Calculated properties

When InGaZnO4 (R3m) with Sc on 6.25% of the In sites (7.7×10²⁰ cm⁻³) (crystal with Ga and Zn in separate layers, periodic array of neutral dopants, at the undoped r2SCAN lattice, no spin-orbit coupling) is calculated with LAK on r²SCAN geometries (remark: not checked against measurements), the number of free carriers per dopant atom in the host bands is 0.00.